Calculations on CH3CH2CHC adsorbed on Mo/Si-terminated tetragonal MoSi2(110) with RPBE//rev-vdW-DF2 (remark: the same calculation in rev-vdW-DF2 missed its lab check) yield a formation energy (reference species: CH4(g), H2(g)) of 3.80 eV.
With rev-vdW-DF2, we obtain for adsorbed Ir(CO)2 on Ir(100) (remark: this method missed its lab check) an E_f (vs. Ir(s), CH4(g), H2O(g), H2(g)) of 2.11 eV.
Calculations on atomic H coadsorbed with Cp on Ru(10-15) (Cp preadsorbed at 1.8 per nm²) (surface cell area 1.69 nm²) with r2SCAN+rVV10//rev-vdW-DF2 (remark: the same calculation in rev-vdW-DF2 missed its lab check on clean surfaces) yield an energy of formation from H2(g) of -0.76 eV.
Calculations on Cu(CH3N(CH2)CH2CH(CH3)O)(dmap) adsorbed on Al/Cu-terminated θ-CuAl2(101) (dmap: 1-dimethylamino-2-propoxide) with r2SCAN+rVV10//rev-vdW-DF2 (remark: the same calculation in rev-vdW-DF2 missed its lab check; the surface itself rearranges; some starts fell apart, so it may be short-lived) yield an E_form (ref. Cu(s), CH4(g), NH3(g), H2O(g), H2(g)) of 7.70 eV.
With HSE06, we obtain for fluorine incorporated in place of oxygen in an amorphous oxide of In, Ga and Zn in the atomic ratio 1:1:2 (O position (host bonds before the defect: In 2.04 Å, Zn 2.07 Å, Zn 2.10 Å, In 2.17 Å), EF = E_CBM, relative to ½F2 and ½O2) (remark: a learned potential made the glass; not checked against measurements; one site in one model) an E_f (q = +1) of -1.23 eV.
With RPBE//rev-vdW-DF2, we obtain for RhO(chd) adsorbed on Rh(100) (chd: 1,3-cyclohexadiene) (remark: the same calculation in rev-vdW-DF2 missed its lab check) an E_f (vs. Rh(s), CH4(g), H2O(g), H2(g)) of 7.70 eV.
Calculations on an As vacancy near the interface of Al2O3 on In-terminated InAs(001) (5.1 Å into the InAs from interface 1, the upper cation-terminated (001) face of InAs against Al2O3, at a site bonded to 4 In, Fermi level at the VBM of InAs, against grey As) with r2SCAN (remark: one site in one model; not checked against measurements) yield an E_f (q = +1) of 2.46 eV, an E_f (q = 0) of 2.96 eV, an E_f (q = -1) of 3.25 eV and an E_f (q = -2) of 4.11 eV.